crystal	space group	theory	Bader volume averaged over Tl sites [Å3]	Bader volume averaged over Ag sites [Å3]	Bader volume averaged over Ge sites [Å3]	Bader volume averaged over Br sites [Å3]
TlAgGeBr4	P21/m	r2SCAN+rVV10	31.4	21.7	20.3	33.8